When Zr2SnP (R3m, #160) is calculated with r²SCAN, the closest Zr–P contact distance is 2.56 Å and the closest Zr–Sn contact distance is 3.05 Å.

We ran r²SCAN on FePd6Sb (P4/mmm, #123) and found that its closest Fe–Pd contact distance is 2.72 Å, its smallest palladium–palladium separation d_min is 2.72 Å and its closest Pd–Sb contact distance is 2.80 Å.

When Mg4GaSi3 (Pmm2, #25) is calculated with r²SCAN, the smallest silicon–silicon separation d_min is 2.42 Å, the closest Ga–Si contact distance is 2.44 Å, the closest Mg–Si contact distance is 2.68 Å and the closest Mg–Ga contact distance is 2.70 Å.

When C10H9N3O4 (P-1, #2) is calculated with r²SCAN+rVV10, the closest H–N contact distance is 1.04 Å, the closest C–H contact distance is 1.07 Å, the closest O–N contact distance is 1.23 Å, the closest C–O contact distance is 1.26 Å and the smallest carbon–carbon separation d_min is 1.36 Å.

When Cs3MgSn2Cl9 (P-3m1, #164) is calculated with r²SCAN+rVV10, the closest Mg–Cl contact distance is 2.50 Å, the closest Sn–Cl contact distance is 2.75 Å and the closest Cs–Cl contact distance is 3.76 Å.

When LiRaH3 (Pm-3m, #221) is calculated with r²SCAN, the closest Li–H contact distance is 2.06 Å and the closest Ra–H contact distance is 2.91 Å.

We ran r²SCAN on ZrTi2Al (P4/mmm) and found that its smallest titanium–titanium separation d_min is 2.95 Å and its closest Zr–Al contact distance is 2.95 Å.

We ran r²SCAN+U on Rb4VF6 (R-3c, #167) and found that its closest V–F contact distance is 2.11 Å and its closest Rb–F contact distance is 2.71 Å.

We ran r²SCAN on SrIrGe (P63/mmc) and found that its closest Ir–Ge contact distance is 2.41 Å and its closest Sr–Ir contact distance is 3.37 Å.

When TmPtAl (Pnma, #62) is calculated with r²SCAN, the closest Pt–Al contact distance is 2.57 Å and the closest Tm–Pt contact distance is 2.81 Å.

When GaTi2V2Se8 (Imm2, #44) is calculated with r²SCAN, the closest Ga–Se contact distance is 2.43 Å, the closest Ti–Se contact distance is 2.44 Å and the closest V–Se contact distance is 2.49 Å.

We ran r²SCAN on BaIr2P2 (C2/c) and found that its closest Ir–P contact distance is 2.29 Å and its closest Ba–P contact distance is 3.17 Å.